1. Ti3Cu2Zn intermetallic (space group P4/mmm, tetragonal), in the unit cell of Sc3Cu2Zn: LAK DOS within ~0.2 eV of E_F 0.647 states/eV per atom, spin polarization near the Fermi level 3.28 %, maximum local spin moment 0.797 μB
2. ZnNi2Cu3 intermetallic (space group P6/mmm, hexagonal): HSE (remark: doubtful: the k-mesh, or the interpolation on it, may be too coarse) DOS within ~0.2 eV of E_F 0.307 states/eV per atom